Computed values

TiO2 [Cmmm] | r²SCAN | high-frequency dielectric constant ε<sub>∞</sub>: 5.54 | frequency of the lowest-lying optical mode: -17 cm-1 | highest phonon frequency at Γ with the non-analytical term correction: 896 cm-1 | highest principal index of refraction: 2.62 | max. principal BEC of Ti: 8.02 e [measured: TiO2 (rutile, P42/mnm): electronic permittivity 7.3 (square of refractive index)]
Cs2As4O7 [Imm2] | r2SCAN+rVV10 | theoretical bandgap: 3.79 eV
Mg2PtO4 [Imma] | G0W0@r2SCAN | lowest direct QP gap from one-shot GW starting from r2SCAN: 3.53 eV | E<sub>g</sub>,dir − E<sub>g</sub> (G0W0 on r2SCAN): 0.08 eV
Al<sub>2</sub>Cu<sub>3</sub>La [Cmmm] | r²SCAN | V/N: 16.9 Å3/atom
RaLiF<sub>3</sub> [P6<sub>3</sub>/mmc] | HSE06 | high-frequency dielectric constant ε<sub>∞</sub>: 2.46 | wavenumber of the lowest optical phonon at the Γ point: 71 cm-1 | highest phonon frequency at Γ with the non-analytical term correction: 576 cm-1
Cu2CoRhO4 [C2/m] | r²SCAN | wavenumber of the strongest IR band: 582 cm-1 | I<sub>IR</sub> of the most intense line: 1183 km/mol per formula unit | summed intensity of all IR-active modes per unit volume: 33.84 km/mol per Å³ | IR intensity ratio I<sub>max</sub>/ΣI: 41 % | maximum zone-center phonon frequency without the nonanalytic correction: 704 cm-1
CsCl-type indium bismuthide | r2SCAN+rVV10 | theoretical bandgap: 0.00 eV
Cu<sub>3</sub>Na<sub>3</sub>OTe<sub>2</sub> [P31m] | r²SCAN | high-frequency dielectric constant ε<sub>∞</sub>: 7.56 | frequency of the lowest-lying optical mode: 32 cm-1 | highest phonon frequency at Γ with the non-analytical term correction: 438 cm-1 | ν(Na) for oscillation in unison with its own images: 152 cm-1
SnBa<sub>2</sub>SbO<sub>6</sub> [Fm-3m] | r²SCAN | plasma energy (minimum over polarisation directions): 3.66 eV | total solar absorptance of a smooth, flat surface: 58 % | luminous transmittance in daylight (200 nm film): 41 %
Pt<sub>2</sub>Li [Fd-3m], wavelength: 633, thickness: 10 | PBEsol, for the best-conducting or the mean polarisation (remark: above a zero of ε1 at 1.17 eV that is too damped to count) | ħω_p of the lowest plasmon (most conductive polarisation or polarisation average): 14.80 eV
K2GeTeO6 [P-31c] | HSE06+D3 | theoretical smallest valence-to-conduction band separation at the same k-point: 5.19 eV | mass density: 4.53 g/cc | ΔE vs. competing phases: -19 meV atom⁻¹
Bi<sub>2</sub>Zn<sub>2</sub>K [I4/mmm] | r2SCAN+rVV10, for the best-conducting or the mean polarisation | ħω_p of the lowest plasmon (most conductive polarisation or polarisation average): 1.72 eV
NbSc<sub>2</sub>P<sub>2</sub>H<sub>2</sub> [R-3m] | a learned potential, which relaxed it where DFT didn't | MLIP-relaxed volume: 13.60 Å3/atom | ΔE<sub>f</sub> (MLIP-only relaxation): -0.979 eV atom⁻¹ | E<sub>hull</sub> (ML potential only, no DFT relaxation): 111 meV atom⁻¹
Pt<sub>5</sub>Th<sub>3</sub> [P-62m] | r²SCAN | V/N: 22.0 Å3/atom
Ca2PF [Pmmn] | r²SCAN | heat of formation: -2.41 eV atom⁻¹
CaNbO3 [Imma] | r²SCAN | theoretical bandgap: 0.00 eV
AlNi<sub>4</sub>Nd [Cmmm] | r²SCAN (remark: 4f moments left out) | net spin moment: 0.00 μB per atom
CaSiH [Cmcm] | r2SCAN+rVV10 | V/N: 16.6 Å3/atom
Os<sub>2</sub>ThSi<sub>2</sub> [I4/mmm] | r²SCAN | net spin moment: 0.00 μB per atom
Li<sub>4</sub>O<sub>5</sub>S [F-43m] | r2SCAN+D4 | V/N: 11.7 Å3/atom
Zr<sub>5</sub>Sb<sub>3</sub>As [P6<sub>3</sub>/mcm] | r²SCAN | mass density: 7.76 g/cc | ΔE vs. competing phases: 23 meV atom⁻¹ | crystal binding energy relative to isolated atoms: 5.27 eV atom⁻¹ | N(E<sub>F</sub>): 0.64 per eV per atom
MgRbSF [I-4m2] | r2SCAN+rVV10 | V/N: 19.1 Å3/atom
SnSbTe [P-3m1] | PBEsol | mass density: 6.58 g/cc | N(E<sub>F</sub>): 0.15 per eV per atom
delafossite copper scandium oxide [R-3m] | r²SCAN | theoretical Kane energy E<sub>P</sub> of the lowest direct interband transition: 1.90 eV